First-principles data

Formula & System & Functional & Remark & Infrared intensity (per cell, field normal to the surface) [km/mol] \\
\hline
α-cristobalite SiO₂(101) surface with 4.9 single silanol groups per nm² & band of the Si-O stretch of O bonded to Hf and Si (mixed with the Hf-O stretch of O bonded to Hf and Si; one mode per cell) at the reacting site after the step Hf-O-H* + ZrCl4 → Hf-O-ZrCl3* + HCl (earlier: HfCl4 binds at O-H and loses Cl as HCl, then H2O replaces the grafted group's Cl with OH, releasing HCl (three times)), 1.6 nm² cell & rev-vdW-DF2 & not checked against measurements; the product may have lower forms & 260 \\
β-phase Si₃N₄ (0001) surface with areal densities of 6.0 NH₂/nm² and 6.0 NH/nm² & band of the symmetric N-H stretch of weakly hydrogen-bonded NH2 bonded to Si (2 modes per cell) at the reacting site after the step N-MoF5* + N2H4 → N-MoF4(NHNH2)* + HF (earlier: MoF6 binds at N-H and loses F as HF; one surface proton had also moved), 1.5 nm² cell & PBEsol & not checked against measurements; the product may have lower forms & 0.5 \\